First-principles data

Cd3ZnTe4 [P-43m], (110) surface, ending in Te over 2 Cd, from the bulk band edges by HSE06 → valence band maximum below the vacuum level 5.71 eV
β-Si<sub>3</sub>N<sub>4</sub>, interstitial gold (Au<sub>i</sub>) diffusion, charge state -1 by HSE06 → E<sub>m</sub> along [0 0 1] 0.16 eV